DFT results

HSE06 ΔSCF predicts that the mean line of the regular O atoms inside the amorphous SiO2 in a stack of (001)-oriented monoclinic ZrO2 on amorphous SiO2 (remark: one small model of the interface; includes this model's interface dipole) has a core-level O 1s binding energy (from the valence band maximum of monoclinic ZrO2, calibrated to one measured line) of 529.24 eV.
ωB97M-V//ωB97X-D3(BJ) gives the breakup of the free negative ion GeH(NH2)2⁻ into Ge(NH2)2 and H⁻ fragments (remark: not checked against measurements) a dissociation energy at 0 K of 1.79 eV.
HSE06 on r2SCAN geometries gives an O atom (bonded to 2 Ga and 1 Zn; 3.77 Å from the defect) at interstitial H (charge -1; as a hydroxyl; nearest metals Zn at 2.4 Å, Ga at 2.6 Å, In at 2.6 Å, In at 2.9 Å and Zn at 3.2 Å) in non-crystalline InGaZnO4 (remark: such values missed their lab check; a learned potential made the glass; it may ionize in a larger cell; metals trap two of the electrons, and in HSE06 such forms are almost never as stable as charge +1; includes a lasting rearrangement of the glass) a quadrupole coupling C_Q of ¹⁷O of 3.33 MHz.
ωB97M-V/SMD//B3LYP-D4 gives Si-O bond breaking by OH⁻(aq) in SiO2 modeled as a SiF3-OSi(OH)F2 cluster (3 additional explicit water molecules, 1 M etchant, associative mechanism) (remark: this method missed its lab check; no saddle was found, so a constrained structure stands in for it) an electronic energy of the first transition state relative to the separated reactants (Si-O forms) of -119.1 kJ/mol.
BEEF-vdW on rev-vdW-DF2 geometries predicts that an ordered monolayer of the thiol C2H6S (R-SH → RS* + ½ H2, R = ethyl) on pristine Au(111) (5.49 molecules/nm², 2 per cell) (remark: not checked against measurements; without the herringbone reconstruction) has a work function of the uncoated surface of 5.37 eV.
DFT-r2SCAN predicts that a Ga atom (bonded to 4 O and 1 H; to 4 O without the defect; 1.87 Å from the defect) at an O vacancy holding two H (charge 0; as two H on metals; the missing O was bonded to 3 In and 1 Zn; nearest metals Zn at 2.1 Å, In at 2.2 Å, In at 2.3 Å, In at 2.5 Å and Zn at 3.1 Å) in amorphous mixed oxide of indium, gallium and zinc in the atomic proportions 4:2:3 (remark: not checked against measurements; a learned potential made the glass; with the core hole its sign may differ) has an initial-state Ga 1s binding-energy shift (relative to its element's mean in the defect-free film) of 0.15 eV and an initial-state Ga 1s binding-energy shift (relative to the same atom without the defect) of 0.15 eV.
CCSD(T)//ωB97X-D3(BJ) predicts that the CrBr2 + O⁺ + 2e⁻ channel in the electron ionization of gas-phase CrOBr2 (remark: not checked against measurements; a large triples correction; spin-contaminated) has a thermochemical threshold energy at 0 K of 18.49 eV.
ωB97X-D3(BJ) gives gaseous ZrCl2I⁺ (singlet, cation of: dichloroiodozirconium) a Zr-Cl distance (center to ligand) of 2.252 Å, a Zr-I distance of 2.572 Å, a Cl-Zr-Cl angle of 111 degrees and a Cl-Zr-I angle of 110 degrees.
B2GP-PLYP-D3(BJ)//ωB97X-D3(BJ) gives gas-phase negative ion formation via e⁻ + CrO2 → CrO + O⁻ (remark: not checked against measurements; the double hybrid and the other functionals disagree; spin-contaminated) a thermochemical threshold energy at 0 K of 4.67 eV.
ωB97M-V//PBE0-D3(BJ) gives the gas-phase reaction Sn(NEtMe)4 + HF → SnF(NEtMe)3 + HNEtMe (remark: not checked against measurements; the reactants first form a complex; the barrier from the reactants' complex may be much higher) an activation enthalpy at 298 K (one step, from separated reactants) of -54.8 kJ/mol, a Gibbs energy of activation at 298 K and 1 bar (one step, from separated reactants) of -5 kJ/mol, a Gibbs energy of activation at 500 K and 1 bar (one step, from separated reactants) of 29 kJ/mol and a Gibbs energy of activation at 700 K and 1 bar (one step, from separated reactants) of 63 kJ/mol.
harmonic transition-state theory on r2SCAN+rVV10//rev-vdW-DF2 predicts that the reaction Ir(C2H4)2(acac)* → Ir(C2H4)(acac)* + C2H4* on Ir(111) (acac: acetylacetonate) (remark: the same calculation in rev-vdW-DF2 missed its lab check on barriers; it probably has a faster way to split; DFT didn't follow the whole path) has a log10 of the forward rate constant in s⁻¹ (200 °C) of 9.0, a log10 of the forward rate constant in s⁻¹ (300 °C) of 9.6, a log10 of the forward rate constant in s⁻¹ (400 °C) of 10.1, a log10 of the backward rate constant in s⁻¹ (300 °C, per site at unit coverages) of 1.1 and a log10 of the reaction probability per collision from the gas (300 °C) of 0.0.
optB88-vdW//rev-vdW-DF2 predicts that the elementary step Si2H6* + * → SiH3SiH2* + H* on Cu(111) (remark: the same calculation in rev-vdW-DF2 missed its lab check; an adsorbate has partly split; it probably has a faster way to split) has an activation barrier from the adsorbed reactant of 0.18 eV.
r2SCAN on HSE06 geometries predicts that a defect pair of a P substitutional on Si and an interstitial O atom in beta-trisilicon tetranitride (charge 0, spin 1/2, about Cs symmetry, nucleus: Si with 4 N at 1.72 to 1.73 Å, 1.72 Å from the atom with the most spin, mean of 2 alike) has a net spin on the atom (in its Voronoi cell) of 0.006 electrons.
rev-vdW-DF2//r2SCAN+rVV10 gives the reaction Mo(CO)6 → Mo(CO)5* + CO at a full inhibitor layer of 2,2,6,6-tetramethyl-3,5-heptanedione (enol) (bound by Hthd + OH* → C11H19O2* + H2O; 1.8 per nm²), less one molecule per cell, on a-Al2O3 with an OH site density of 7.2 sites/nm² (1.11 nm² supercell) (remark: not checked against measurements; one patch of a glass that a learned potential made; the slab has a lower form) a transition-state energy (relative to the separated reactants) of 0.59 eV, an activation barrier (from the adsorbed state) of 1.15 eV, a reaction energy (from the separated reactants to the adsorbed products) of -0.03 eV and a reaction energy (from the separated reactants to the separated products) of 0.16 eV.
CCSD(T)//ωB97X-D3(BJ) predicts that the gas-phase reaction e + CaH → H⁺ + Ca + 2e (remark: not checked against measurements) has a thermochemical threshold energy at 0 K of 15.24 eV.
DD-PBE0 on HSE06 geometries gives a defect pair of a N-on-O antisite and the O vacancy in sinoite (disilicon dinitride oxide) (charge 0, spin 1/2, about Cs symmetry, nucleus: Si with 4 N at 1.69 to 1.73 Å, 1.69 Å from the atom with the most spin, mean of 2 alike) (remark: the isotropic part lacks core polarization) an isotropic ²⁹Si hyperfine coupling a of 33.7 MHz and an axial ²⁹Si hyperfine coupling b (A∥ = a + 2b) of -1.09 MHz.
DFT-PBEsol gives Cl impurity at the Σ9 (221)[1-10] symmetric tilt grain boundary in body-centered cubic Mo (areal solute density 1/0.89 nm⁻²) (remark: only its sign in r2SCAN was checked against measurements) a Rice-Wang change in the work of separation per solute atom (negative if embrittling) (solute left where the cleavage finds it) of -3.68 eV.
scalar-relativistic r2SCAN predicts that a pair of neutral F and Ar atoms in vacuum (lowest-energy state found, separate α and β spatial orbitals) has a net number of unpaired spins (0.9 Å apart) of 1, a net number of unpaired spins (1 Å apart) of 1, a net number of unpaired spins (1.1 Å apart) of 1, a net number of unpaired spins (1.2 Å apart) of 1, a net number of unpaired spins (1.3 Å apart) of 1 and a net number of unpaired spins (1.4 Å apart) of 1.
ωB97M-V//ωB97X-D3(BJ) predicts that the gas-phase dissociative ionization e⁻ + InMe3(NMe3) → InMe2(NMe3)⁺ + CH3 + 2 e⁻ (remark: not checked against measurements) has a thermochemical threshold energy at 0 K of 7.80 eV.
B2GP-PLYP-D3(BJ)//ωB97X-D3(BJ) gives the gas-phase dissociative electron attachment e⁻ + GaH(NMe2) → GaH + NMe2⁻ (remark: not checked against measurements) a thermochemical threshold energy at 0 K of 1.28 eV.
TASK on r2SCAN geometries predicts that B-doped ZnO (P63mc, 2.78% of Zn sites substituted, 1.2×10²¹ cm⁻³) (neutral dopants arranged periodically, fixed undoped r2SCAN cell, without spin-orbit interaction) (remark: not checked against measurements) has a Fermi level above the conduction band edge of 1.120 eV.
DFT-HSE06 gives C interstitial inside the layer of free-standing monolayer 2H-WSe2 (remark: the same atoms are lower as another defect; such values missed their lab check) a transition level above valence band (+1/0) of -0.08 eV, a transition level below conduction band (+1/0) of 2.16 eV and a transition level relative to the vacuum level (+1/0) of -5.56 eV.
optB88-vdW//rev-vdW-DF2 gives ligand dissociation (Ti(CH3C(CH2)CH3)Cl3* → TiCl3* + CH3C(CH2)CH3*) on the Al termination of γ-TiAl(110) (remark: this method puts whole depositions too far uphill) a reaction energy (each species adsorbed separately) of 0.02 eV.
DFT-r2SCAN gives an O atom (bonded to 4 Zn; 3.67 Å from the defect) at interstitial H (charge -1; as a hydroxyl; nearest metals Zn at 2.2 Å, Zn at 2.3 Å, In at 2.5 Å, Zn at 2.7 Å and Zn at 2.9 Å) in amorphous In-Ga-Zn oxide (In:Ga:Zn = 1:1:4) (remark: such values missed their lab check; a learned potential made the glass; metals trap two of the electrons, and in HSE06 such forms are almost never as stable as charge +1; includes a lasting rearrangement of the glass; the sign means little, as η is near 1) a quadrupole coupling C_Q of ¹⁷O of 2.39 MHz and a field-gradient asymmetry η of 0.93.
ωB97M-V//ωB97X-D3(BJ) predicts that the gas-phase reaction WF6 + SiH3OSiOSiH3 → W(SiF(OSiH3)2)F5 (second reactant: a molecular model of a twofold Si, which is a silylene; surface modeled: silica) (remark: not checked against measurements) has an activation enthalpy at 298 K (from separated reactants, singlet path) of 4.4 kJ/mol.
DFT-HSE06 gives an Ir substitutional on Hf in m-hafnium dioxide (most stable geometry for each charge state) (remark: not checked against measurements) a relaxation volume (charge -1, Fermi level at the valence band top) of 0.7 Å³, a relaxation volume (charge -1, Fermi level at the conduction band bottom) of 0.6 Å³, a slope of the formation energy with tensile biaxial strain in the (001) plane (charge -1, Fermi level at the valence band top) of 22 meV/% and a slope of the formation energy with tensile strain under uniaxial stress along [100] (charge -1, Fermi level at the valence band top) of -51 meV/%.
RPBE//r2SCAN+rVV10 gives the etch step Cl2(g) → Cl (on a further Si) + Cl (on a further Si), with the surface's Si-Si parted (the first reaction of Cl2 near the Si-Si back bond of (*Si)SiF3; once the site has reacted with 2 F2) on Si(100)(2×1) with two F atoms per dimer (one on each Si) (1.18 nm² surface cell) (remark: r2SCAN+rVV10 missed its lab check on barriers; a lower path may exist; another bond may react more easily) an activation barrier (from the adsorbed state) of 0.64 eV, a transition-state energy (relative to the separated reactants) of 0.85 eV, a reverse barrier of 3.25 eV and an overall barrier (largest rise from any state to a later one) of 0.85 eV.
ωB97M-V//ωB97X-D3(BJ) gives the formation of the TaCl3⁺/F⁻ ion pair in electron collisions with free TaFCl3 molecules (remark: not checked against measurements) a thermochemical threshold energy at 0 K of 10.15 eV.
r2SCAN+rVV10 gives the reaction Si-N + HF → Si-F + H-N of one molecule with one Si-N bond in SiN:H (Si-rich, amorphous, H content 13 at.%, model Si52N56H16) (one bond chosen for a low-lying TS, d(Si–N) = 1.85 Å, ∠Si–N–Si = 110° and 131° from this bond, 4 N on the attacked Si, 3 Si on the leaving N) (remark: this method missed its lab check on reaction energies; the glass is a bond-switching model; the molecule splits at another bond first) a free energy of reaction (each gas at 1 bar, 25 °C) of -1.12 eV, a free energy of reaction (each gas at 1 bar, 400 °C) of -0.52 eV and a free energy of reaction (each gas at 1 bar, 900 °C) of 0.25 eV.
r2SCAN+rVV10 gives wurtzite GaN co-doped with Be (16.7% of cation sites) and Si (16.7% of cation sites) (zero stress, one Ga32Be8Si8N48 special quasirandom structure (SQS)) an effective coordination number of Ga of 3.9, a mean bond length of Ga of 1.930 Å, an effective coordination number of Be of 3.6, a mean bond length of Be of 1.774 Å, an effective coordination number of Si of 3.9 and a mean bond length of Si of 1.766 Å.
HSE06-D3(BJ)//r2SCAN+rVV10 with a ωB97M-V cluster correction gives the etch step (*Ge)(*GeH)2GeF + HF(g) + NH3(g) → (*Ge)(*GeH)GeF2 + *GeH2 + NH3(g) (HF breaking the Ge-Ge chain bond, with NH3 as the proton's relay) on Ge(110), with one H on each top Ge atom (1.36 nm² cell) (remark: r2SCAN+rVV10 missed its lab check on barriers) an activation barrier (from the adsorbed state) of 2.46 eV, a transition-state energy (relative to the separated reactants) of 1.56 eV and a reverse barrier (from the adsorbed products) of 1.32 eV.
RPBE ΔSCF on r2SCAN+rVV10 geometries gives a surface Ru atom (bonded to O and 9 Ru, and to Hf of the adsorbate; 1.2 Å below the adsorbate-free surface's top heavy atom; one of 2 alike) beside the adsorbed product of the step Hf(NMe2)4 → Hf(NMe2)3* + NMe2* on (0001) face of ruthenium with 25% of its hcp hollows filled by oxygen in a 2×2 superstructure (adsorbed at an areal density of 0.99/nm²) (remark: its lab check passed, but had no case like this; the product may have lower forms) a core-level Ru 3d5/2 binding energy (from the Fermi level, calibrated to one measured line) of 279.91 eV and a core-level Ru 3d5/2 binding-energy shift (relative to the substrate's own line) of -0.09 eV.